Computed values

HSE06@PBE run on monoclinic HfGeSi₄N₈ (Pm), (001) plane strained biaxially by +2.4%, remaining dimensions unchanged finished: computed band-gap energy = 4.18 eV
DFT (PBE) run on tetragonal SrHfO₃ (I4/mcm), -2.4% biaxial strain parallel to (001) finished: lattice constant a = 5.640 Å, c-axis length = 8.435 Å, ρ = 7.775 g/cc, mean nearest-neighbor separation = 2.172 Å, shortest O–X distance (X in the first shell) = 2.052 Å, longest O–neighbour distance in the first coordination sphere = 2.109 Å [lab value: unstrained SrHfO3 (perovskite): density 7.74 g/cm³ (from unit-cell volume)]
rev-vdW-DF2 run on trigonal ordered GaSe₀.₇₅S₀.₂₅ (P3m1), [112̄0]–[0001] shear strain: +2.4% finished: directionally averaged hole effective mass (harmonic mean) = 0.239 mₑ, E_strained − E_unstrained = 0.383 meV/atom, shear stress = 0.222 GPa
SevenNet-l3i5 (machine-learned potential) run on Zr2S3Te (R-3m) finished: min. optical phonon freq. at Γ (imag. as negative) = 46.17 1/cm